First-principles data

[HSE06] Tl17O7Br3 in P63/mmc: theoretical least direct gap = 1.35 eV